At the r2SCAN+rVV10 level, Pm-3m ZrRu(100) on Cmce Bi2TeO6(010) shows a shortest distance across of 1.98 Å and an interface dipole of -1.91 eV.

At the r²SCAN level, Pr3NiTe [P2_1/m] (remark: 4f levels left out) shows a theoretical band gap of 0.0 eV.

At the r2SCAN+rVV10 with HSE06 band edges level, P42/mnm ZnF2(110) on Fd-3m Si(110) shows a valence offset (film less substrate) of -4.40 eV and a conduction offset (film less substrate) of 0.641 eV.

According to r2SCAN+rVV10 with HSE06 band edges, the GaP(100) [F-43m]/Ca3Ti2O7(100) [Cmc2_1] interface has a valence offset (film less substrate) of 2.79 eV and a conduction offset (film less substrate) of 0.966 eV.